Calculated properties

Calculations on FeLiO2 (C2/c, monoclinic) (double counting: following, kelvin: 600) with PBEsol+DMFT at 600 K yield a share of the density of states projected onto magnetic ions at the poorer gap edge in dynamical mean-field theory (0 if there is no gap or a wide band sets it) of 41 %.
With r2SCAN, we obtain for Na2Si2O5 (Ccc2, orthorhombic) a density ρ of 2.46 g/cm3, an energy relative to the most stable decomposition products of 17 meV/atom and a cohesive energy Ec of 5.57 eV per atom. Experimentally, Na2Si2O5 (natrosilite (β), P21/c) has a density of 2.51 g/cm³ (calculated from X-ray cell).
Calculations on TlKO2 (R-3m, rhombohedral) with HSE06 yield a calculated electronic band gap of 2.14 eV.
With r²SCAN+rVV10, we obtain for Li2PoBr6 (P-31m, trigonal) a cell volume per atom of 28.0 Å3/atom.
Calculations on Al3CoZr2 (P63/mmc, hexagonal) with r2SCAN yield an enthalpy of formation of -0.56 eV per atom.
Calculations on RbPd2F5 (Imma) with r2SCAN yield an enthalpy of formation of -1.86 eV per atom.
With HSE06+D3, we obtain for AuLi3S2 (Ibam, orthorhombic) a calculated minimum direct band gap of 2.47 eV, a density ρ of 4.96 g/cm3 and an energy relative to the most stable decomposition products of -7 meV/atom.
With r2SCAN, we obtain for V2TlO5 (Cc, monoclinic) a magnetic moment of 0.00 Bohr magnetons per atom.
With HSE06, we obtain for ScAlN2 (P3m1) a calculated electronic band gap of 4.08 eV.
With r2SCAN, we obtain for ZrRuSiAs (P4/nmm) an enthalpy of formation of -0.59 eV per atom.
Calculations on InOCl (Pmmn, orthorhombic) with HSE06 yield a calculated electronic band gap of 4.01 eV.
With r²SCAN+rVV10, we obtain for BiIn2Nd (P4/mmm, tetragonal) a −ΔE_rxn for N2 uptake of 1.92 eV per molecule.